Computed values

Zn$_{2}$SSe (P3m1, No. 156), (0001) in-plane biaxial strain of -3%
functional: GGA-PBEsol
unit-cell parameter a: 3.768 Å
length of lattice vector c: 25.96 Å
density ρ: 5.030 g/cm3
average distance from each atom to its closest neighbor: 2.331 Å
shortest S–neighbor distance in the first coordination shell: 2.301 Å
distance from S to its farthest first-shell neighbor: 2.320 Å

NiAgAl$_{2}$ (R3m, No. 160)
functional: GGA-PBE
unit-cell parameter a: 2.854 Å
length of lattice vector c: 25.67 Å
density ρ: 6.068 g/cm3
average distance from each atom to its closest neighbor: 2.600 Å
shortest Ni–neighbor distance in the first coordination shell: 2.426 Å
distance from Ni to its farthest first-shell neighbor: 2.426 Å

InGa$_{2}$P$_{2}$As (I-4m2, No. 119)
functional: GGA-PBEsol
unit-cell parameter a: 3.996 Å
length of lattice vector c: 17.02 Å
density ρ: 4.778 g/cm3
average distance from each atom to its closest neighbor: 2.418 Å

CuInCl$_{4}$ (P2/m, No. 10), under an applied pressure of 4 GPa
functional: PBE+D3(BJ)
unit-cell parameter a: 5.355 Å
length of lattice vector b: 3.648 Å
length of lattice vector c: 6.184 Å
density ρ: 4.401 g/cm3
average distance from each atom to its closest neighbor: 2.478 Å
shortest Cu–neighbor distance in the first coordination shell: 2.487 Å

brookite (TiO$_{2}$), -2% [001] uniaxial strain
functional: GGA-PBE
unit-cell parameter a: 5.205 Å
length of lattice vector b: 9.334 Å
length of lattice vector c: 5.396 Å
density ρ: 4.047 g/cm3
average distance from each atom to its closest neighbor: 1.890 Å
shortest O–neighbor distance in the first coordination shell: 1.867 Å
experimental value: TiO2 (oP24, Pbca): a = 9.19 Å (on the paper's own axes); unstrained TiO2 (brookite, Pbca): density = 4.12 g/cm³ (X-ray)

LiMg$_{14}$SbO$_{16}$ (P4/mmm, No. 123), (110) in-plane biaxial strain of -0.75%
functional: GGA-PBEsol
unit-cell parameter a: 8.537 Å
length of lattice vector c: 4.250 Å
density ρ: 3.887 g/cm3
average distance from each atom to its closest neighbor: 2.054 Å
shortest Sb–neighbor distance in the first coordination shell: 2.125 Å
distance from Sb to its farthest first-shell neighbor: 2.237 Å

YSc$_{4}$N$_{5}$ (R-3m, No. 166), +0.5% [0001] uniaxial strain
functional: GGA-PBEsol
unit-cell parameter a: 3.216 Å
length of lattice vector c: 39.62 Å
density ρ: 4.756 g/cm3
average distance from each atom to its closest neighbor: 2.269 Å
shortest Y–neighbor distance in the first coordination shell: 2.358 Å
distance from Y to its farthest first-shell neighbor: 2.358 Å

SiSn (I-4m2, No. 119)
functional: GGA-PBEsol
unit-cell parameter a: 5.303 Å
length of lattice vector c: 2.994 Å
density ρ: 5.792 g/cm3
average distance from each atom to its closest neighbor: 2.755 Å

Ga$_{2}$Al$_{2}$SnO$_{8}$ (C2/m, No. 12), +3% [001] uniaxial strain
functional: GGA-PBE
unit-cell parameter a: 12.02 Å
length of lattice vector b: 3.050 Å
length of lattice vector c: 9.896 Å
density ρ: 4.906 g/cm3
average distance from each atom to its closest neighbor: 1.898 Å
shortest Sn–neighbor distance in the first coordination shell: 2.062 Å

Li4Cl3Br (C2/m), -1.5% biaxial strain in the (001) plane
functional: GGA-PBEsol
unit-cell parameter a: 11.89 Å
length of lattice vector b: 3.589 Å
length of lattice vector c: 6.375 Å
density ρ: 2.650 g/cm3
average distance from each atom to its closest neighbor: 2.510 Å
shortest Br–neighbor distance in the first coordination shell: 2.617 Å

MnFePtCo$_{5}$ (Pmmm, No. 47)
functional: GGA-PBE
unit-cell parameter a: 3.616 Å
length of lattice vector b: 5.125 Å
length of lattice vector c: 5.155 Å
density ρ: 10.44 g/cm3
average distance from each atom to its closest neighbor: 2.489 Å
shortest Pt–neighbor distance in the first coordination shell: 2.563 Å

ScCrMn (Amm2)
functional: GGA-PBE
unit-cell parameter a: 8.003 Å
length of lattice vector b: 4.998 Å
length of lattice vector c: 8.631 Å